DFT results

- HfN4Zr3 (P-3m1), spin-orbit: if heavy: the Boltzmann equation for a metal (r2SCAN, scaled by Ziman's formula, with PBEsol's spin-orbit correction) phonon-limited resistivity at 77 K from the Ziman formula (r2SCAN, including any spin-orbit correction) 2.41 μΩ-cm
- La2C2N (I41/amd): DFT (r2SCAN) ω_p,mid/ω_p,max (principal values) 1, flat-surface solar absorptance 60 %, light transmittance τ_v of a layer of thickness 200 nm under daylight illumination 1 %, Q_LSP (−ε′/ε″) at 555 nm 0.00, spectral reflectance at 555 nm 26 %, polarization contrast in reflectance at 555 nm 18 points
- BaCuO2 (P3121): r2SCAN+U shear elastic modulus 27 GPa, Young's modulus 72 GPa
- wurtzite GeSi (P6_3mc), carriers: holes: a model fitted to full electron-phonon transport (PBEsol, on bands fitted to HSE06's, with spin-orbit coupling) optimal orientation-averaged p-type S²σ from a model fitted to full e-ph matrix elements 43 μW/(cm K²)
- CdNb12Sb3 (Fm-3): DFT (r2SCAN) average volume per atom 18 Å³ per atom
- Co3CuN (Pm-3m), (111) surface: DFT (r2SCAN) surface energy per unit area 2.0 J/m2
- germanium diselenide (GeSe2) (Fdd2), (110) surface: r2SCAN+rVV10 surface energy per unit area 0.3 J/m2
- InSnBi (P63/mmc): r2SCAN+rVV10 density 8.53 g/cm³, E_coh 2.81 eV per atom, D(E_F) 0.437 per eV per atom
- F2Mo3O6 (P2/m), wavelength: 555, thickness: 200: DFT (r2SCAN) smallest principal value of ħω_p 0.42 eV, ω_p,mid/ω_p,max (principal values) 0.67, photon-energy span of the optically clear window above the lowest-lying plasmon mode 0.55 eV, spectral reflectance at 555 nm 8 %, Q_LSP (−ε′/ε″) at 555 nm 0.00, CIE L* 44
- Ge2SiY (Cmcm): r2SCAN+rVV10 density 5.45 g/cm³, signed distance to the hull of all other phases (positive above) 80 meV atom⁻¹, E_coh 4.78 eV per atom, D(E_F) 0.28 per eV per atom
- Li2HgGeTe4 (I-42m): hybrid DFT (HSE06) calculated bandgap energy 1.2 eV
- Na2CuZrO4 (C2/m): HSE06, on the structure from r2SCAN+U high-frequency dielectric constant 3.68
- Fe13Si3 (Pm-3m): DFT (r2SCAN) average volume per atom 11 Å³ per atom
- Se2Si13 (P-4m2): r2SCAN+rVV10 average volume per atom 21 Å³ per atom
- S2Sb2Te (R3m), temperature: 900, bands: hse06, carriers: holes, doping: 19: strained cells' levels (r2SCAN, without spin-orbit coupling) valence-band deformation potential 3.3 eV
- HgInPSe (11-20) (R3m): r2SCAN+rVV10 E_vac − E_VBM 5.5 eV
- Li2MgB4H (R-3m): DFT (r2SCAN) density 1.84 g/cm³, signed distance to the hull of all other phases (positive above) 118 meV atom⁻¹, E_coh 4.17 eV per atom, D(E_F) 0.19 per eV per atom
- InMg2SbTe2 (Pmn2_1): r2SCAN+rVV10 density 4.41 g/cm³, signed distance to the hull of all other phases (positive above) 35 meV atom⁻¹, E_coh 3.06 eV per atom
- CdS2TaTl2 (R3m): r2SCAN+rVV10 hyperbolic bandwidth 0.65 eV, C* (CIE L*C*h) 8, CIE L* 82, CIE a* -2, CIELAB yellow-blue coordinate b* 7, smallest principal value of ħω_p 3.14 eV
- NaCl-type cesium hydride: r2SCAN+rVV10 enthalpy of formation -0.3 eV per atom [observed: formation enthalpy = -56.5 kJ/mol (298 K)]
- MoHS (Pm): DFT (r2SCAN) average volume per atom 15 Å³ per atom
- Mo2Re (P-3m1): r2SCAN+rVV10 enthalpy of formation 0.0 eV per atom
- CuO2Pt (Pmna), temperature: 300: Boltzmann equation in r2SCAN+U average frequency-normalised phonon broadening at room temperature from r2SCAN+U Boltzmann transport calculations 0.60 %, relative contribution of phonon coherences to the lattice thermal conductivity at room temperature (BTE, r2SCAN+U) 0.21 %
- As2GaLiZn (Fdd2): DFT (r2SCAN) density 4.98 g/cm³, signed distance to the hull of all other phases (positive above) 50 meV atom⁻¹, E_coh 2.83 eV per atom